Simulation summary

Compound, Symmetry, Case, Method, Remark, Result
ordered Hf0.5Zr0.5O2, "Pc, #7", "N substitutional on O (N_O) (site 2 of 4), 12.5% N", r2SCAN meta-GGA, -, theoretical widest gap near the Fermi level 2.481 eV; theoretical gap between filled and empty levels 0.846 eV
Sr4Bi3, "I-43d, #220", "Ge substitutional on Bi (Ge_Bi), 8.33% Ge", DFT (PBE), doubtful, density of states within about 0.4 eV of the Fermi level 0.578 states/eV per atom
Ni7Ag, "Fm-3m, #225", "neutral antisite Ag on the Ni sublattice (Ag_Ni) (next to 2 Ag and 10 Ni), 32-atom cell, Ni-rich", DFT (PBEsol), -, formation energy -0.4 eV
Cs6TeSF2, "Fm-3m, #225", -, SevenNet-0+D3(BJ) (machine-learned potential), doubtful: the cell and its end members may not have kept one structure, energy of mixing from Cs3TeF and Cs3SF in the Pm-3m structure 5.784 meV/atom
ordered Sn0.5Si0.5C, "P3m1, #156", "neutral Sn vacancy (V_Sn) (site 2 of 3), 36-atom cell", DFT (PBEsol), -, mean outward shift of the defect site's first shell of neighbours -0.050 Å
In3P2As, P3m1, "neutral As vacancy, 24-atom cell", DFT (PBE), "doubtful: the moment doesn't fit the electron count, so bands are partly filled on this k-mesh", theoretical gap between filled and empty levels 0.000 eV; theoretical widest gap near the Fermi level 0.234 eV
MnP-type nickel monosilicide(1 0 0) surface, "Pnma, #62", 5.1 Å film, MACE-MPA-0 (machine-learned potential), -, surface energy 2.0 J/m²
LiGdSe2, R-3m, -, r2SCAN meta-GGA, -, largest spin moment on one atom 6.771 μB